Calculated properties

GeAsSe (space group Pnna, No. 52), N dopant on a Se site
functional: HSE
remark: not checked against measurements
emission width at 300 K (electron capture at charge 0): 0.35 eV

short-circuited Ag(111)/Hf0.5Zr0.5O2(001)/Ag(111) capacitor with a polar Pca2_1 film, film thickness 8 cation planes, chemically ordered alloy, face-centered cubic silver strained in-plane to match the film, atomically sharp interfaces, single-domain state, P measured from cubic fluorite
functional: PBEsol on r2SCAN+rVV10 geometries
remark: the same calculation in r2SCAN+rVV10 missed its lab check; includes any change in the interface's bonding
change in the electron barrier on polarization switching (pointing away from the electrode minus toward it): -0.15 eV

gas-phase dissociative electron attachment e⁻ + B(vinyl)3 → B(vinyl)2⁻ + C2H3
functional: ωB97M-V//ωB97X-D3(BJ)
remark: not checked against measurements
thermochemical threshold energy at 0 K: 4.07 eV

one nickel atom on an unsupported, defect-free monolayer of 1T-HfSe2
functional: rev-vdW-DF2 on r2SCAN+rVV10 geometries
remark: the same calculation in r2SCAN+rVV10 missed its lab check
binding energy (at its deepest site, against the free atom, positive if bound): 4.26 eV

first transition state in the aqueous cleavage of the B-F bond of [B(OH)F2-F]⁻ by water (helped by HF), 3 further explicit waters, etchant at 1 mol/L, dissociative path; at this point: B-F breaks and H transfer
functional: B3LYP-D4/C-PCM
B-F distance (bond to the leaving group): 2.268 Å
magnitude of the imaginary frequency: 81 cm-1

clean copper (111) surface, tetrakis(dimethylamido)hafnium adsorbed on a full inhibitor layer of acetylacetone (enol) (bound by Hacac → C5H7O2* + ½ H2; 2.7 per nm²), less one molecule per cell,, 1.48 nm² supercell, gas pressure 10 Pa
functional: transition-state theory on optB88-vdW//r2SCAN+rVV10
remark: not checked against measurements; the inhibitors move aside, over an unknown barrier; with estimated vibrations
log10 of the equilibrium fractional coverage by the intact molecule, ignoring reactions (250 °C): -7.7

layered hexagonal AlN doped with 16.7 cat% Nd, held flat, zero pressure, one Al40Nd8N48 SQS
functional: HSE06 on r2SCAN+rVV10 geometries
remark: this method missed its lab check; 4f levels left out
calculated band gap (counting any defect levels): 3.02 eV

CH3N(C)CCHN(CH2)CH2 adsorbed on Ni-terminated δ-Ni2Si(100) (axes b < a < c)
functional: optB88-vdW//rev-vdW-DF2
remark: the same calculation in rev-vdW-DF2 missed its lab check
formation energy (against CH4(g), NH3(g) and H2(g)): 8.18 eV

bare W(110) versus amorphous SiO2 with 4.1 OH per nm², initial uptake of (cyclopentadienyl)tris(dimethylamido)hafnium after the inhibitor 1-hexyne (100 Pa; a full layer wherever it stays), precursor at 10 Pa
functional: transition-state theory on optB88-vdW//r2SCAN+rVV10 (no better than guessing on published processes)
remark: r2SCAN+rVV10 missed its lab check on sticking probabilities; first steps on ideal surfaces, not a film's selectivity; one patch of a glass that a learned potential made; the slab has a lower form; this approach missed its lab check on selectivity; uptake on W(110) is rough
log10 of the uptake rate on W(110) over that on SiO2 (150 °C): -65.3
log10 of the uptake rate on W(110) over that on SiO2 (250 °C): -54.9
log10 of the uptake rate on W(110) over that on SiO2 (350 °C): -47.8

gas-phase dissociation CCl3O⁺ (in loosely held pieces) → COCl2⁺ + Cl, parent molecule: trichloromethoxy radical
functional: ωB97M-V//ωB97X-D3(BJ)
remark: not checked against measurements
dissociation energy at 0 K: 2.57 eV

alpha-GeSe (space group Pnma), interstitial B
functional: DD-RSH-CAM
remark: this charge state isn't settled
distance from the B atom to its nearest neighbour, Se (charge +3): 2.08 Å
distance from the B atom to its nearest neighbour, Se (charge +1): 2.04 Å
distance from the B atom to its nearest neighbour, Se (charge 0): 2.05 Å

Si dangling bond (backed by three O) with added F near the interface of nitrided SiO2 on Si(001), 5.9 Å into the a-SiO2 from interface 1
functional: r²SCAN
remark: one site in one model; shallow levels aren't counted; a lower structure may be missing
stable charge across the gap of Si: 0.00 e

AlH2F adsorbed on Al-terminated γ-TiAl(110)
functional: rev-vdW-DF2
remark: this method missed its lab check; a bond is so stretched that an adsorbate may be little more than its pieces
adsorption energy (negative if bound): -1.99 eV
formation energy (against Al(s), HF(g) and H2(g)): -2.44 eV

gadolinium and scandium co-doped monoclinic Hf0.5Zr0.5O2 (P21/c) on 6.25% and 6.25% of cation sites respectively, with 3.12% of O sites vacant for charge compensation, zero pressure, one Hf14Zr14Gd2Sc2O62 SQS
functional: DFT-LDA
remark: not checked against measurements
mean optical permittivity: 5.00

methylated a-SiO2 (SiOCH model) with 2.8 Si-CH3 and 1.4 OH per nm², reaction C-H* + RuO4 → C-(RuO4·H)*, 1.45 nm² supercell, gas pressure 10 Pa
functional: transition-state theory on rev-vdW-DF2//r2SCAN+rVV10
remark: this method missed its lab check on sticking probabilities; a lower, reacted state exists; one patch of a glass that a learned potential made; the slab may have a lower form
Arrhenius activation energy of the reaction from the adsorbed state (250 °C): 1.19 eV
log10 of the rate constant of the reaction from the adsorbed state in s⁻¹ (250 °C): 0.0
log10 of the reverse rate constant in s⁻¹ (250 °C): -3.9
log10 of the reaction probability per collision (250 °C): -11.9

(100)-oriented MoSi2 surface (space group I4/mmm, No. 139), axes: 3.2 × 3.2 × 7.9 Å
functional: rev-vdW-DF2
remark: not checked against measurements
work function: 5.00 eV
experiment: MoSi2 (I4/mmm): work function 4.5 eV

gaseous Ta(NtBu)Cl3, name: (tert-butylimido)trichlorotantalum
functional: binary-encounter-Bethe (BEB) theory on Hartree-Fock orbitals with an ωB97M-V threshold
remark: not checked against measurements; Hartree-Fock's electronic state may differ from DFT's
total electron-impact ionization cross section at 10 eV: 0.0962 Å²
total electron-impact ionization cross section at 12 eV: 0.624 Å²
total electron-impact ionization cross section at 15 eV: 2.42 Å²
total electron-impact ionization cross section at 20 eV: 8.26 Å²
total electron-impact ionization cross section at 30 eV: 16.4 Å²
total electron-impact ionization cross section at 50 eV: 23.3 Å²

ZnO (wurtzite), Li content 4.17% and In content 4.17% of cation sites, zero pressure, one Zn44Li2In2O48 SQS
functional: r²SCAN
remark: the same calculation in r2SCAN+rVV10 missed its lab check
optical permittivity perpendicular to c: 4.34
optical permittivity along c: 4.40

hydrogenated amorphous silicon carbon nitride (SiCN:H) with 39 at.% H (model composition Si36N22C28H54), reaction Si-CH3 + H2S → Si-SH + CH4 of one molecule with one Si-CH3 bond, one bond selected for low E_TS, r = 1.87 Å, θ(Si–C–X) = 111°/111°/112°, nearest neighbors of attacked Si: 1 N and 3 C, of leaving C: 3 H and 1 Si
functional: rev-vdW-DF2 on r2SCAN+rVV10 geometries
remark: barely checked against measurements; the glass is a bond-switching model; probably about 0.2 eV too low, to judge by coupled cluster on molecules; the highest of 2 saddles; a higher saddle may lie on the way
transition-state energy (relative to the free gas and the empty glass): 1.25 eV
activation barrier (from the molecule's lowest state beside the bond): 1.54 eV

oxygen vacancy (V_O) close to the interface between amorphous ZrO2 and amorphous Al2O3, d = 5.4 Å from interface 1 into a-ZrO2, local coordination 3 × Zr
functional: r²SCAN
remark: one site in one model; the glass itself may hold the carrier; a lower structure may be missing; the same calculation in HSE06 missed its lab check
transition level above valence band of amorphous ZrO2 (+2/0): 3.33 eV

gas-phase dissociation SeMe(CF3) → SeMe + CF3
functional: CCSD(T)//ωB97X-D3(BJ)
remark: not checked against measurements
bond dissociation energy at 0 K: 2.77 eV

gaseous Sn(OAc)2, name: bis(acetato)tin
functional: binary-encounter-Bethe (BEB) theory on Hartree-Fock orbitals with an ωB97M-V threshold
remark: not checked against measurements
total electron-impact ionization cross section at 10 eV: 0.132 Å²
total electron-impact ionization cross section at 12 eV: 0.489 Å²
total electron-impact ionization cross section at 15 eV: 1.47 Å²
total electron-impact ionization cross section at 20 eV: 4.49 Å²
total electron-impact ionization cross section at 30 eV: 9.89 Å²
total electron-impact ionization cross section at 50 eV: 14.9 Å²

isolated system of one neutral silver atom and one neutral lead atom, interaction energy as a fraction of the bare internuclear repulsion, lowest state identified
functional: scalar-relativistic r2SCAN
remark: not checked against measurements; lacks spin-orbit coupling, which matters here
screening function (2 Å apart): 8.59e-05
screening function (2.2 Å apart): -1.34e-05
screening function (2.4 Å apart): -6.05e-05

bare TiN(100), reaction Zr(NMe2)4 → C8H23N4Zr* + H* (by C-H scission, on the surface's metal atoms; Zr(NMe2)4 = tetrakis(dimethylamido)zirconium) at a full inhibitor layer of acetic acid (bound by AcOH → C2H3O2* + ½ H2; 5.6 per nm²), 1.78 nm² cell
functional: rev-vdW-DF2//r2SCAN+rVV10
remark: not checked against measurements; from a constrained structure, not a true saddle; its electronic state is in doubt
activation barrier (from the adsorbed state): 3.08 eV

a-InGaZnO4 model prepared by cooling at 270 K/ps, O atom (bonded to 3 In and 1 Ga; 3.56 Å from the defect) at an O vacancy holding one H (charge +1; as H on metal; the missing O was bonded to 2 In and 1 Ga; nearest metals Ga at 1.9 Å, In at 2.3 Å, In at 2.6 Å, Zn at 2.8 Å and In at 3.1 Å)
functional: r²SCAN
remark: such values missed their lab check; a learned potential made the glass; the sign means little, as η is near 1
quadrupole coupling C_Q of ¹⁷O: -1.29 MHz
field-gradient asymmetry η: 0.95

H-covered 4H-SiC(000-1), reaction SiHCl(g) + H* → SiH2Cl* (insertion in a surface bond) at a surface C atom, surface supercell of 0.98 nm²
functional: ωB97M-V//r2SCAN+rVV10
remark: not checked against measurements
adsorption energy before reaction (negative if bound): -0.33 eV
reaction energy (from the separated reactants to the product): -2.49 eV

P21/c HfO2 with 6.25% of the cations replaced by Gd, charge-balanced by O vacancies at 1.56% site concentration, in-plane cell vectors of the polar phase's (111) plane scaled by +2% biaxial strain, own orientation of lowest energy, one special quasi-random Hf30Gd2O63 cell
functional: r²SCAN
remark: not checked against measurements
mean static permittivity (at fixed strain): 18.4
static permittivity normal to the film (at fixed strain, with its long axis at about 55° to the film's normal, its twofold axis at about 55° to the film's normal and the normal within its obtuse angle): 19.1
mean optical permittivity: 4.62
lowest principal static permittivity (at fixed strain): 15.4
middle principal static permittivity (at fixed strain): 19.6
highest principal static permittivity (at fixed strain): 20.2

GaAs (space group F-43m, No. 216), substitutional Mg on the Ga site at a perfect screw dislocation, Burgers vector 1/2⟨110⟩, line along ⟨110⟩, core structure: glide set, reconstructed with a double period, one defect per 16.0 Å of line
functional: r²SCAN
distance from Mg to its nearest atom (in the bulk, charge -1): 2.54 Å
Löwdin charge of Mg (in the bulk, charge -1): 1.43 e

threefold-coordinated Ga atom with one dangling bond and three N neighbours, near the interface between Si3N4 and the polar faces of GaN, 0.6 Å into the GaN from interface 1, the Ga face, (0001), of GaN against Si3N4, total charge 0, reaction: Ga-H → bare Ga + H on a nearby anion
functional: RPBE
remark: one path at one site in one model; not checked against measurements
reaction energy (final less initial state): 1.04 eV

rutile TiO2 with 1 Ti replaced by Sn in a supercell of 8 formula units, single-domain (101) layer strained to match SnO2 in plane, P1 symmetry, axes labeled as in ideal rutile, cell shape and volume fixed, T = 0 K
functional: GGA-PBEsol
remark: the same calculation in r2SCAN+rVV10 missed its lab check; for one orientation of the dopants; the cell is polar, so this may be a frozen ferroelectric's response; undoped rutile TiO2 comes out much too soft
lowest principal static permittivity: 55.3
middle principal static permittivity: 60.7
highest principal static permittivity: 120

a-In-Ga-O (cation ratio In:Ga = 1:1), O atom (bonded to 2 In and 2 Ga; 3.37 Å from the defect) at interstitial H (charge -1; as a hydroxyl; nearest metals Ga at 2.5 Å, In at 2.7 Å, Ga at 2.8 Å, In at 3.1 Å and Ga at 3.3 Å)
functional: r²SCAN
remark: not checked against measurements; a learned potential made the glass; it may ionize in a larger cell; metals trap two of the electrons, and in HSE06 such forms are almost never as stable as charge +1; includes a lasting rearrangement of the glass; without the cell's charged background, about 0.2 eV higher per unit of positive charge; with the core hole its sign may differ
initial-state O 1s binding-energy shift (relative to its element's mean in the defect-free film): 0.11 eV
initial-state O 1s binding-energy shift (relative to the same atom without the defect): 0.01 eV

adsorbate-free Ir(111), reacted XeF2 (split into Xe (on Ir) and 2 × F (on Ir)), θ = 0.98 nm⁻²
functional: r2SCAN on r2SCAN+rVV10 geometries
remark: other products may be lower
work function with the adsorbate: 5.63 eV